Simulation summary

Calculations on interstitial H in amorphous In-Ga-Zn oxide (In:Ga:Zn = 1:2:1) (171-atom sample no. 3, Fermi level at the conduction band minimum, against ½H2) with DD-PBE0 (remark: a learned potential made the glass; the activation energy is too high, to judge by measurements) yield a combined formation (lowest) and long-range migration energy, E_f + E_b, in the +1 charge state of 0.94 eV. With HSE06 (relaxed in HSE06), we obtain for interstitial H in amorphous In-Sn-Zn oxide (In:Sn:Zn = 1:1:1) (150-atom sample no. 6, Fermi level at the conduction band minimum, against ½H2) (remark: a learned potential made the glass; the activation energy is too high, to judge by measurements on In-Ga-Zn oxides) a combined formation (lowest) and long-range migration energy, E_f + E_b, in the +1 charge state of 0.11 eV. With HSE06 (relaxed in HSE06), we obtain for H_i in a-Sn-Zn-O (Sn:Zn = 1:1) (mean over samples, Fermi level at the conduction band minimum, against ½H2) (remark: a learned potential made the glass; the activation energy is too high, to judge by measurements on In-Ga-Zn oxides) a combined formation (lowest) and long-range migration energy, E_f + E_b, in the +1 charge state of 0.08 eV. With HSE, we obtain for hydrogen interstitial (H_i) in a-In-Ga-Zn-O with In:Ga:Zn = 1:1:2 (162-atom sample no. 6, Fermi level at the conduction band minimum, against ½H2) (remark: a learned potential made the glass; the activation energy is too high, to judge by measurements) a combined formation (lowest) and long-range migration energy, E_f + E_b, in the +1 charge state of 0.19 eV. With HSE, we obtain for H_i in a-In-Ga-O (In:Ga = 1:1) (180-atom sample no. 7, Fermi level at the conduction band minimum, against ½H2) (remark: a learned potential made the glass; the activation energy is too high, to judge by measurements) a combined formation (lowest) and long-range migration energy, E_f + E_b, in the +1 charge state of 0.30 eV. With r²SCAN, we obtain for H_i in a-In-Mg-O (In:Mg = 5:1) (145-atom sample no. 4, Fermi level at the conduction band minimum, against ½H2) (remark: a learned potential made the glass; the activation energy is too high, to judge by measurements on In-Ga-Zn oxides) a combined formation (lowest) and long-range migration energy, E_f + E_b, in the +1 charge state of -0.21 eV. With HSE, we obtain for hydrogen interstitial (H_i) in a-In-Sn-Zn-O with In:Sn:Zn = 4:1:1 (150-atom sample no. 2, Fermi level at the conduction band minimum, against ½H2) (remark: a learned potential made the glass; the activation energy is too high, to judge by measurements on In-Ga-Zn oxides) a combined formation (lowest) and long-range migration energy, E_f + E_b, in the +1 charge state of -0.41 eV. Calculations on interstitial H in amorphous In-Ga oxide (In:Ga = 1:2) (180-atom sample no. 1, Fermi level at the conduction band minimum, against ½H2) with DD-PBE0 (remark: a learned potential made the glass; the activation energy is too high, to judge by measurements) yield a combined formation (lowest) and long-range migration energy, E_f + E_b, in the +1 charge state of 0.95 eV. With HSE06 (relaxed in HSE06), we obtain for H_i in a-Ga-Zn-O (Ga:Zn = 1:1) (162-atom sample no. 4, Fermi level at the conduction band minimum, against ½H2) (remark: a learned potential made the glass; the activation energy is too high, to judge by measurements; the highest saddle's energy is only estimated) a combined formation (lowest) and long-range migration energy, E_f + E_b, in the +1 charge state of 0.87 eV. Calculations on hydrogen interstitial (H_i) in a-In-Ga-Zn-O with In:Ga:Zn = 2:1:2 (161-atom sample no. 5, Fermi level at the conduction band minimum, against ½H2) with HSE (remark: a learned potential made the glass; the activation energy is too high, to judge by measurements) yield a combined formation (lowest) and long-range migration energy, E_f + E_b, in the +1 charge state of 0.07 eV. With r²SCAN, we obtain for interstitial H in amorphous InGaZnO4 (cooled at 3 K/ps) (168-atom sample no. 7, Fermi level at the conduction band minimum, against ½H2) (remark: a learned potential made the glass; the activation energy is too high, to judge by measurements) a combined formation (lowest) and long-range migration energy, E_f + E_b, in the +1 charge state of 0.19 eV. Calculations on hydrogen interstitial (H_i) in a-In-Ga-Zn-O with In:Ga:Zn = 2:2:1 (168-atom sample no. 7, Fermi level at the conduction band minimum, against ½H2) with HSE (remark: a learned potential made the glass; the activation energy is too high, to judge by measurements) yield a combined formation (lowest) and long-range migration energy, E_f + E_b, in the +1 charge state of 0.12 eV. With DD-PBE0, we obtain for hydrogen interstitial (H_i) in a-In-Hf-Zn-O with In:Hf:Zn = 3:1:2 (145-atom sample no. 4, Fermi level at the conduction band minimum, against ½H2) (remark: a learned potential made the glass; the activation energy is too high, to judge by measurements on In-Ga-Zn oxides) a combined formation (lowest) and long-range migration energy, E_f + E_b, in the +1 charge state of 0.80 eV. With HSE06 (relaxed in HSE06), we obtain for hydrogen interstitial (H_i) in a-In-W-Zn-O with In:W:Zn = 3:1:2 (155-atom sample no. 4, Fermi level at the conduction band minimum, against ½H2) (remark: a learned potential made the glass; the activation energy is too high, to judge by measurements on In-Ga-Zn oxides) a combined formation (lowest) and long-range migration energy, E_f + E_b, in the +1 charge state of 0.59 eV. With DD-PBE0, we obtain for hydrogen interstitial (H_i) in a-In-Ga-Sn-O with In:Ga:Sn = 4:1:1 (155-atom sample no. 2, Fermi level at the conduction band minimum, against ½H2) (remark: a learned potential made the glass; the activation energy is too high, to judge by measurements on In-Ga-Zn oxides) a combined formation (lowest) and long-range migration energy, E_f + E_b, in the +1 charge state of 0.10 eV.